tungsten vanadium silicide (WVSi2) (space group No. 25); PW91; DOS near EF (about ±0.2 eV): 0.635 states/eV per atom
titanium antimonide (TiSb) (space group No. 194), initial structure: wurtzite; DFT-r2SCAN; DOS near EF (about ±0.2 eV): 1.352 states/eV per atom; mean magnitude of the group velocity on the Fermi surface: 2.115 10⁵ m/s; energy relative to the P63/mmc phase: 368.7 meV atom⁻¹
PtOTe (space group No. 156); PBE+rVV10L (remark: doubtful); DOS near EF (about ±0.2 eV): 0.107 states/eV per atom
MgAg (space group Pm-3m); DFT-r2SCAN; DOS near EF (about ±0.2 eV): 0.265 states/eV per atom; mean magnitude of the group velocity on the Fermi surface: 13.78 10⁵ m/s
niobium carbide (Nb3C2) (space group No. 194); RPBE; DOS near EF (about ±0.2 eV): 0.651 states/eV per atom
manganese chromium phosphide (MnCrP2) (space group No. 164); DFT-r2SCAN (remark: doubtful); DOS near EF (about ±0.2 eV): 0.600 states/eV per atom; mean magnitude of the group velocity on the Fermi surface: 3.040 10⁵ m/s; spin polarization P close to the Fermi level: -36.44 %; maximum spin magnetic moment on a single atom: 2.461 μB
Hf2Zr2C3N (space group R-3m), -3.6% biaxial strain in the (0001) plane; DFT-PBEsol; DOS near EF (about ±0.2 eV): 0.178 states/eV per atom; strain energy: 58.84 meV atom⁻¹; average in-plane stress (tensile positive): -22.22 GPa
titanium vanadium silicide (TiVSi2) (space group No. 47); SCAN; DOS near EF (about ±0.2 eV): 0.601 states/eV per atom; mean magnitude of the group velocity on the Fermi surface: 4.333 10⁵ m/s
ZrNbCN (space group No. 160); DFT-PBEsol; DOS near EF (about ±0.2 eV): 0.334 states/eV per atom; mean magnitude of the group velocity on the Fermi surface: 6.677 10⁵ m/s
bcc Ta; DFT-PBEsol; DOS near EF (about ±0.2 eV): 1.308 states/eV per atom; mean magnitude of the group velocity on the Fermi surface: 6.106 10⁵ m/s
A15 V3Ir; DFT-PBEsol; DOS near EF (about ±0.2 eV): 0.667 states/eV per atom
intermetallic MoCo2 (space group No. 227), under uniaxial strain of +1.5% in the [001] direction, other dimensions fixed; DFT-PBEsol; DOS near EF (about ±0.2 eV): 1.631 states/eV per atom; spin polarization P close to the Fermi level: -25.48 %; maximum spin magnetic moment on a single atom: 0.678 μB; strain energy: 3.335 meV atom⁻¹; tension-positive uniaxial stress: 6.157 GPa
MoSSe, 2D sheet; DFT-PBE (remark: doubtful); DOS near EF (about ±0.2 eV): 0.439 states/eV per atom
Ag; DFT (LDA); DOS near EF (about ±0.2 eV): 0.263 states/eV per atom; mean magnitude of the group velocity on the Fermi surface: 14.16 10⁵ m/s
zirconium vanadium ruthenium silicide (Zr2VRu3Si3) (space group No. 38), (001) biaxial strain, ε∥ = +2%, ε⊥ = 0; BLYP; DOS near EF (about ±0.2 eV): 0.620 states/eV per atom; spin polarization P close to the Fermi level: 26.82 %; maximum spin magnetic moment on a single atom: 1.095 μB
intermetallic MnFePd3Co3 (space group No. 10); DFT (LDA); DOS near EF (about ±0.2 eV): 1.096 states/eV per atom; spin polarization P close to the Fermi level: -33.95 %; maximum spin magnetic moment on a single atom: 3.147 μB
L12 Pd3Au (space group Pm-3m); PBEsol+SOC; DOS near EF (about ±0.2 eV): 1.304 states/eV per atom; mean magnitude of the group velocity on the Fermi surface: 2.921 10⁵ m/s
intermetallic TiMoCo6 (space group No. 187), (0001) biaxial strain, ε∥ = +2.4%, ε⊥ = 0; DFT-r2SCAN; DOS near EF (about ±0.2 eV): 0.862 states/eV per atom; average in-plane stress (tensile positive): 13.31 GPa
perovskite-type Mn4C, (111) in-plane biaxial strain of -3%; TPSS (remark: doubtful); DOS near EF (about ±0.2 eV): 0.733 states/eV per atom; spin polarization P close to the Fermi level: 40.38 %; maximum spin magnetic moment on a single atom: 3.365 μB
CsAgF3 perovskite (space group No. 140); DFT-r2SCAN; DOS near EF (about ±0.2 eV): 0.225 states/eV per atom
PtNi3Ge4 (space group Pm), +1.5% biaxial strain in the (100) plane; DFT-PBE; DOS near EF (about ±0.2 eV): 0.352 states/eV per atom
zirconium molybdenum nitride (ZrMoN2) (space group No. 164); DFT (LDA); DOS near EF (about ±0.2 eV): 0.304 states/eV per atom; mean magnitude of the group velocity on the Fermi surface: 3.670 10⁵ m/s
titanium chromium germanide (TiCr2Ge6) (space group No. 21), (001) biaxial strain, ε∥ = -4.5%, ε⊥ = 0; BLYP; DOS near EF (about ±0.2 eV): 0.362 states/eV per atom; spin polarization P close to the Fermi level: -24.21 %; maximum spin magnetic moment on a single atom: 1.132 μB; strain energy: 40.55 meV atom⁻¹; average in-plane stress (tensile positive): -10.78 GPa
intermetallic La2PtAlSn2 (space group No. 44), (001) in-plane biaxial strain of +2.4%; DFT-PBE; DOS near EF (about ±0.2 eV): 0.713 states/eV per atom; strain energy: 9.743 meV atom⁻¹; average in-plane stress (tensile positive): 2.354 GPa
lutetium zinc iron oxide (LuZnFeO4) (space group No. 160); DFT-PBEsol; DOS near EF (about ±0.2 eV): 0.515 states/eV per atom; spin polarization P close to the Fermi level: -83.14 %; maximum spin magnetic moment on a single atom: 2.552 μB
intermetallic TaVCo6 (space group No. 187), at a pressure of 4 GPa; DFT-PBEsol; DOS near EF (about ±0.2 eV): 0.905 states/eV per atom
intermetallic La2Ag4ZnPb (space group No. 166); DFT-r2SCAN; DOS near EF (about ±0.2 eV): 0.381 states/eV per atom
rock-salt LaTe (space group Fm-3m), +0.75% biaxial strain in the (110) plane; WC; DOS near EF (about ±0.2 eV): 0.676 states/eV per atom; mean magnitude of the group velocity on the Fermi surface: 6.740 10⁵ m/s; strain energy: 1.208 meV atom⁻¹; average in-plane stress (tensile positive): 0.711 GPa
Sn3Si2C3 (space group No. 156), with the lattice vectors of Ge3Si2C3; DFT-r2SCAN; DOS near EF (about ±0.2 eV): 0.218 states/eV per atom
intermetallic Ni2AgCuAl2 (space group No. 38); DFT-PBEsol; DOS near EF (about ±0.2 eV): 0.376 states/eV per atom
B2 TiCu; LAK; DOS near EF (about ±0.2 eV): 1.925 states/eV per atom; mean magnitude of the group velocity on the Fermi surface: 1.981 10⁵ m/s
Cr3PbP (space group P-421m); r²SCAN+rVV10 (remark: doubtful); DOS near EF (about ±0.2 eV): 0.464 states/eV per atom; spin polarization P close to the Fermi level: 45.19 %; maximum spin magnetic moment on a single atom: 3.336 μB